Calculated properties

Crystal & System & Method & Remark & Quadrupole coupling C_Q of ⁷¹Ga [MHz] \\
\hline
amorphous InGaZnO4 (cooled at 270 K/ps) & Ga atom (bonded to 4 O; 3.48 Å from the defect) at interstitial H (charge -1; as a hydroxyl; nearest metals Ga at 2.2 Å, In at 2.6 Å, In at 2.6 Å, Zn at 2.9 Å and In at 3.4 Å) & HSE06 on r2SCAN geometries & such values missed their lab check; a learned potential made the glass; it may ionize in a larger cell; metals trap two of the electrons, and in HSE06 such forms are almost never as stable as charge +1 & -9.7 \\